Calculated properties

r2SCAN predicts that Zn$_{2}$Pt$_{3}$Mg$_{3}$ [Immm] has a lattice constant a of 3.633 angstrom, a b of 4.059 angstrom, a unit-cell parameter c of 16.46 angstrom, a D$_{calc}$ of 10.79 g/cm3, an average nearest-neighbor distance of 2.686 angstrom and a minimum first-shell coordination distance d$_{min}$ of Mg of 2.724 angstrom.
r2SCAN gives Sr$_{4}$PBiS [I4mm] (under an applied pressure of 1 GPa) a lattice constant a of 5.382 angstrom, a unit-cell parameter c of 16.68 angstrom, a D$_{calc}$ of 4.278 g/cm3 and an average nearest-neighbor distance of 2.915 angstrom.
HSE06 gives Cd$_{3}$Mg$_{3}$S$_{4}$Se$_{2}$ [P3m1] (+3% equibiaxial strain in (0001)) a lattice constant a of 4.283 angstrom, a unit-cell parameter c of 19.67 angstrom, a D$_{calc}$ of 3.700 g/cm3, an average nearest-neighbor distance of 2.549 angstrom, a minimum first-shell coordination distance d$_{min}$ of Mg of 2.457 angstrom and a longest Mg–X distance (X = first-shell neighbor) of 2.595 angstrom.
r2SCAN gives MoAu5 [P-62m] (+2% biaxial strain in the (0001) plane) a lattice constant a of 5.047 angstrom, a unit-cell parameter c of 4.776 angstrom, a D$_{calc}$ of 17.04 g/cm3, an average nearest-neighbor distance of 2.850 angstrom, a minimum first-shell coordination distance d$_{min}$ of Au of 2.797 angstrom and a longest Au–X distance (X = first-shell neighbor) of 2.974 angstrom.